DFT results

SrZnF4 (space group I4_1/a, #88) by r²SCAN+U, scaled to measurement => photoluminescence (PL) emission energy of divalent manganese from r2SCAN with a Hubbard U correction 2.12 eV